Simulation summary

Task: estimate the rev-vdW-DF2 result for an ordered monolayer of the phosphonic acid C10H6F17O3P (R-PO(OH)2 → RPO3H* + H*, R = 1H,1H,2H,2H-perfluorodecyl, H* on a surface anion) on bare GaN(10-10) (2.43 molecules per nm², 2 per cell) (remark: this kind of calculation missed its lab check; such tilts were far too large; protons moved, so the layer isn't quite the equation's product).
Answer: average inclination of the tails to the substrate normal 56.5 °